[rev-vdW-DF2] Ti(NH3)CpCl adsorbed on N/Ti-terminated TiN(100): length of the Ti–N bond in the adsorbed state = 2.32 angstrom